Simulation summary

According to r²SCAN+rVV10, Cs2MoO2S2 (space group C2/c) has a density of 3.95 g/cc, a formation energy with respect to competing phases of -8 meV atom⁻¹ and an E$_{coh}$ per atom of 4.54 eV atom⁻¹.
According to GGA-PBE, Na$_{2}$FeO$_{4}$ (sodium ferrate) (space group Fd-3m, cubic) has a density of 3.06 g/cc, a formation energy with respect to competing phases of 62 meV atom⁻¹ and an E$_{coh}$ per atom of 4.13 eV atom⁻¹.
At the r²SCAN level, OsSc$_{3}$ (space group Pm-3n, cubic) shows a theoretical energy band gap of 0.00 eV.
At the GGA-PBE level, HfIrPt (space group P63/mmc) shows a density of 18.52 g/cc, an E$_{coh}$ per atom of 7.28 eV atom⁻¹ and a DOS(E$_{F}$) of 0.65 per eV per atom.
At the GGA-PBEsol level, Ti$_{3}$O (space group Immm, orthorhombic) shows a magnetization M of 0.00 Bohr magnetons per atom.
According to GGA-PBE, Co$_{2}$MnTaSb$_{2}$ (space group I-42d, tetragonal) has a magnetization M of 0.67 Bohr magnetons per atom.
According to GGA-PBE, BePr$_{2}$SiB$_{6}$ (space group Amm2, orthorhombic) (remark: 4f moments left out) has a magnetization M of 0.00 Bohr magnetons per atom.
At the r²SCAN level, Ir$_{2}$CsSbAs (space group I4mm, tetragonal) shows a formation energy of -0.49 eV atom⁻¹.
When KCaI3 (Cmcm) is measured, the density is 3.81 g/cm³. According to GGA-PBE, KCaI3 (space group Cmcm) has a density of 3.64 g/cc, a formation energy with respect to competing phases of 10 meV atom⁻¹ and an E$_{coh}$ per atom of 2.92 eV atom⁻¹.
At the PBE against the same mixture level, La$_{2}$O$_{2}$I (space group P4/nmm, tetragonal) (compare: mixture) shows a PBE decomposition energy E$_{d}$ (compound minus competing-phase mixture) of 1 meV atom⁻¹.
According to HSE, CsPSO6 (space group P21) has a theoretical smallest valence-to-conduction band separation at the same k-point of 7.06 eV.
At the r²SCAN+rVV10 level, KNaAu2O4 (space group P2/m) shows an average volume per atom of 14.6 Å^3/atom.
According to HSE, Mg$_{7}$Y$_{2}$S$_{10}$ (space group Cm, monoclinic) has a theoretical energy band gap of 2.89 eV.
At the r²SCAN+rVV10 level, Zr$_{3}$O$_{4}$TeS (space group I4mm, tetragonal) shows an average volume per atom of 15.2 Å^3/atom.
According to r²SCAN+D4, Y$_{2}$H$_{5}$Cl (space group R3m, rhombohedral) has a formation energy of -1.05 eV atom⁻¹.
According to r²SCAN, LuMn5Bi6 (space group P-3m1) has a density of 9.30 g/cc, a formation energy with respect to competing phases of 22 meV atom⁻¹, an E$_{coh}$ per atom of 3.02 eV atom⁻¹ and a DOS(E$_{F}$) of 0.32 per eV per atom.